DFT results

SrAuLiSi2 (space group I-4m2) by r2SCAN meta-GGA => enthalpy of formation -0.53 eV/atom